{"compound": "Hg3SnS2Te2", "space_group": "P3m1", "system": "P = 6 GPa", "method": "DFT-PBEsol", "computed Eg [eV]": 0.0}